First-principles data

compound & case & functional & average length of the stretching bonds [Å] \\
\hline
α-cristobalite SiO2(101) with 4.9 single silanols per nm² & band of the O-H stretch of weakly hydrogen-bonded OH bonded to Si (the lower in wavenumber of 2 such; 2 modes per cell) at the reacting site before the step Ru(chd)(CO)3 → Ru(chd)(CO)2* + CO (chd = 1,3-cyclohexadiene), 1.6 nm² cell & rev-vdW-DF2 & 0.981 \\